DFT results

Formula & System & Theory & Remark & E_seg,min (from a bulk Cu substitutional site, negative if bound) [eV] \\
\hline
Si at a Σ = 13 (510)[001] symmetric tilt GB in face-centred cubic Cu & one solute per 0.98 nm² of boundary area & r2SCAN & this method missed its lab check & -0.34 \\